DFT results

reaction Al(EtCp)I2* → AlI2* + (EtCp)* on Al-terminated Ni2Al3(10-11) by RPBE//rev-vdW-DF2 => E$_{TS}$ relative to the gas-phase reactant -0.59 eV
reaction Ru(PhEt)(chd)* → Ru(chd)* + PhEt* on Ru(10-15) precovered with 5.9 NH per nm², 1.69 nm² cell, PhEt: ethylbenzene, chd: 1,3-cyclohexadiene by optB88-vdW//rev-vdW-DF2 (remark: the same calculation in rev-vdW-DF2 missed its lab check on clean surfaces' barriers; the layer rearranges into a higher form than its reference, and a lower one may exist; the search may have missed a lower arrangement of the layer) => E$_{TS}$ relative to the gas-phase reactant -2.49 eV
the reaction Si2H6* → SiH3SiH2* + H* on Ru/Si-terminated CsCl-type RuSi(110) precovered with 7.2 Cl per nm², 0.97 nm² cell by r2SCAN+rVV10//rev-vdW-DF2 (remark: the same calculation in rev-vdW-DF2 missed its lab check on clean surfaces' barriers; the surface itself rearranges; the layer rearranges into a higher form than its reference, and a lower one may exist; any barrier to entering the layer is left out) => E$_{TS}$ relative to the gas-phase reactant -1.01 eV
the reaction Si3H8* → SiH3SiHSiH3* + H* on Si-terminated Mo3Si(110) precovered with 17.0 O per nm², 1.35 nm² cell by RPBE//rev-vdW-DF2 (remark: the layer has a lower arrangement that the search missed; the saddle has no imaginary mode on a rigid slab; the surface itself rearranges; counts from the reactant's rearranged layer; the top may be too high, as its layer is in a higher form than the reactant's; the search may have missed a lower arrangement of the layer; may include a further rebuilding of the surface) => E$_{TS}$ relative to the gas-phase reactant 2.15 eV
decomposition of SiH$_{2}$Cl$_{2}$* to SiH$_{2}$Cl* + Cl* over Ni/Si-terminated NiSi(111) in the presence of coadsorbed CO (8.6 nm⁻²), slab cell with a surface area of 1.16 nm² by optB88-vdW//rev-vdW-DF2 (remark: the same calculation in rev-vdW-DF2 missed its lab check on clean surfaces' barriers; the barrier may be too high, as the path starts above the reactants' lowest state; the layer rearranges into a higher form than its reference, and a lower one may exist) => E$_{TS}$ relative to the gas-phase reactant 2.72 eV
elementary step MoO$_{2}$F$_{2}$* → MoOF$_{2}$* + O* on NH-covered Mo(110) with 10.7 preadsorbed NH per nm², slab cell with a surface area of 1.12 nm² by r2SCAN+rVV10//rev-vdW-DF2 (remark: the same calculation in rev-vdW-DF2 missed its lab check on clean surfaces' barriers; the barrier may be too high, as the path starts above the reactants' lowest state; the saddle has no imaginary mode on a rigid slab; the layer rearranges into a higher form than its reference, and a lower one may exist; the saddle is mainly another motion than the bond's breaking) => E$_{TS}$ relative to the gas-phase reactant -2.38 eV
reaction Si2Cl6* → 2 SiCl3* on Si/Ti-terminated C54-TiSi2(131) (axes a < b < c) by RPBE//rev-vdW-DF2 (remark: the path may rise further; only an estimate, as no saddle converged) => E$_{TS}$ relative to the gas-phase reactant 0.99 eV
SiCl$_{3}$OC(CH$_{3}$)(CHC(CH$_{3}$)(O))* → acac* + SiCl$_{3}$* on Co/Si-terminated CoSi$_{2}$(110), acac: acetylacetonate by rev-vdW-DF2 (remark: this method missed its lab check; only an estimate, as no saddle converged) => E$_{TS}$ relative to the gas-phase reactant -1.32 eV
Cl transfer to the surface (SiCl$_{4}$* → SiCl$_{3}$* + Cl*) on the Si-terminated TaSi$_{2}$(10-12) slab with a preadsorbed I layer of 6.5 atoms nm⁻², slab cell with a surface area of 1.53 nm² by RPBE//rev-vdW-DF2 (remark: the barrier may be too high, as the path starts above the reactants' lowest state; the surface itself rearranges; the layer rearranges into a higher form than its reference, and a lower one may exist; the search may have missed a lower arrangement of the layer; DFT didn't follow the whole path) => E$_{TS}$ relative to the gas-phase reactant 4.19 eV, ΔE$_{a}$,app (covered − clean), with gas-phase reference states 3.18 eV
the reaction Rh(acac)3* → Rh(acac)2* + acac* on Rh(111) precovered with 3.8 CO per nm², 1.57 nm² cell, acac: acetylacetonate by r2SCAN+rVV10//rev-vdW-DF2 (remark: the same calculation in rev-vdW-DF2 missed its lab check on clean surfaces' barriers; the energy of spin polarization is rev-vdW-DF2's; any barrier to entering the layer is left out; DFT didn't follow the whole path; the slab's lower magnetic state isn't used) => E$_{TS}$ relative to the gas-phase reactant -2.54 eV
Si$_{2}$H$_{6}$* → SiH$_{3}$SiH$_{2}$* + H* step on IrSi(011) with Si termination, axes b < a < c, and 5.1 F per nm² preadsorbed, slab cell with a surface area of 1.57 nm² by RPBE//rev-vdW-DF2 (remark: any barrier to entering the layer is left out) => E$_{TS}$ relative to the gas-phase reactant 0.45 eV
the reaction Ir(cod)(Cp)* → Ir(cyclo[CCH2CH2CHCHCH2CH2CH])(Cp)* + H* on Ir(111) precovered with 7.4 O per nm², 1.61 nm² cell, cod: 1,5-cyclooctadiene by optB88-vdW//rev-vdW-DF2 (remark: the same calculation in rev-vdW-DF2 missed its lab check on clean surfaces' barriers; the barrier may be too high, as the path starts above the reactants' lowest state; any barrier to entering the layer is left out) => E$_{TS}$ relative to the gas-phase reactant -0.15 eV
the reaction Al(CH3)3* → Al(CH3)2* + CH3* on Al-terminated Al3Ta(110) precovered with 8.6 CH3O per nm², 1.4 nm² cell by optB88-vdW//rev-vdW-DF2 (remark: the same calculation in rev-vdW-DF2 missed its lab check on clean surfaces' barriers; the layer has a lower arrangement that the search missed; the saddle has no imaginary mode on a rigid slab; the surface itself rearranges; the layer rearranges into a higher form than its reference, and a lower one may exist; getting through the layer probably has a higher barrier) => E$_{TS}$ relative to the gas-phase reactant 1.31 eV
the reaction SiCl4* → SiCl3* + Cl* on Si-terminated tetragonal MoSi2(112) precovered with 16.9 Si per nm², 1.24 nm² cell by RPBE//rev-vdW-DF2 (remark: the layer has a lower arrangement that the search missed; the surface itself rearranges; counts from the reactant's rearranged layer; DFT didn't follow the whole path) => E$_{TS}$ relative to the gas-phase reactant 0.58 eV, ΔE$_{a}$,app (covered − clean), with gas-phase reference states -0.78 eV
reaction Hf(CH3)2Cp2* → Hf(CH3)Cp2* + CH3* on Hf/N-terminated HfN(100) by RPBE//rev-vdW-DF2 => E$_{TS}$ relative to the gas-phase reactant 1.33 eV
reaction CoCp(CO)2* → Co(cyclo[CCHCHCHCH])(CO)2* + H* on Co/Si-terminated CoSi(100) precovered with 1.9 (Cp) per nm², slab cell with a surface area of 1.56 nm² by rev-vdW-DF2 (remark: this method missed its lab check on clean surfaces' barriers) => E$_{TS}$ relative to the gas-phase reactant -1.66 eV, ΔE$_{a}$,app (covered − clean), with gas-phase reference states 0.45 eV